DFT results

GaAs(110) with one OH on each top Ga and one H on each top As, with adsorbed NH₃, molecular adsorption, coverage 0.74 nm⁻² by rev-vdW-DF2//r2SCAN+rVV10 (remark: not checked against measurements; the surface is metastable, as it has a lower form; at best metastable, as a reacted form is lower in r2SCAN+rVV10; a bond of the surface opens) => E_ads (negative for stable adsorption) -0.69 eV
HBr-adsorbed α-cristobalite SiO₂ (101) surface, 4.9 single silanol groups/nm², molecular adsorption, coverage 0.61 nm⁻² by RPA+rSE@PBEsol//r2SCAN+rVV10 (remark: not checked against measurements) => E_ads (negative for stable adsorption) -0.28 eV